Computed values

AlBaO₆RuSr (F-43m) | HSE | calculated band gap 1.95 eV
Fe₂IrMnO₆ (R-3) | r2SCAN+U | calculated band gap 0.00 eV
B₆Co₂F₃NO₁₂ (P3) | r2SCAN+U+rVV10 | calculated band gap 2.61 eV
MnO2 (I4/m) | r2SCANh | calculated band gap 2.61 eV; vs measured: band gap 1.3 eV (α)
F₄Rh₂Se₅Sr₄ (Pc), ISPIN = 1 | r²SCAN | calculated band gap 0.23 eV
GaOSc (R-3m) | r²SCAN | calculated band gap 0.00 eV
CaGeMn₃ (I4/mmm) | r²SCAN | calculated band gap 0.00 eV
FeO₂Zn (Pmc2₁) | r2SCAN+U | calculated band gap 0.30 eV
FeSc2RuTe6 (R-3) | r2SCAN+rVV10 | calculated band gap 0.00 eV
FeMn₂S₃ (P4/nmm) | GGA-PBEsol | calculated band gap 0.00 eV
F₄Ti (P6₃/m) | r2SCAN+U+rVV10 | calculated band gap 5.03 eV
perovskite CdO₃V (Pnma) | r2SCAN+U | calculated band gap 0.52 eV
InSbSiSn (Pm) | r2SCAN+rVV10 | calculated band gap 0.00 eV
CrLi₄N₁₀Si₅ (Cm) | HSE | calculated band gap 2.50 eV
CoN₅Ti₂W (Cm) | HSE | calculated band gap 0.00 eV
ordered Ba₀.₅Sr₀.₅Br₂ (P2₁/m) | HSE | calculated band gap 5.57 eV
Ge₂Te₃ (P-31m) | r2SCAN+rVV10 | calculated band gap 0.57 eV
HfS₆Se₆Th₂Zr₃ (P-1) | HSE | calculated band gap 1.03 eV
Bi₂S₅Si (P2₁/c) | HSE06+D3 | calculated band gap 2.64 eV
MgFeInO4 (P2/m) | r2SCAN+U | calculated band gap 2.57 eV
Li₈Mn₃O₁₅Si₄ (P2₁) | r2SCAN+U | calculated band gap 3.93 eV
AgCaI₄Li₃Se (P3m1) | HSE | calculated band gap 3.61 eV
Ga2O3 (P63mc) | r²SCAN | calculated band gap 2.65 eV; vs measured: Ga2O3 (monoclinic, C2/m): band gap 4.9 eV
FeO₅RuSc (C2/m) | r2SCAN+U | calculated band gap 0.77 eV
C₂In (P2₁/c) | r2SCAN+rVV10 | calculated band gap 0.00 eV
As₂BaCaPt (Pnma) | r²SCAN | calculated band gap 0.30 eV
Li7PS2 (R-3) | r²SCAN | calculated band gap 1.29 eV
OsNbO4 (P21/c) | r²SCAN | calculated band gap 0.00 eV
BaCaSb₄Sn₂ (P2₁/m) | r²SCAN | calculated band gap 0.00 eV
Nb5O7 (P4/mmm) | r²SCAN | calculated band gap 0.00 eV
CaCrNaO₄V (P2/m) | HSE | calculated band gap 2.24 eV
MoN₅Zr₃ (P6₃/mcm) | r²SCAN | calculated band gap 0.00 eV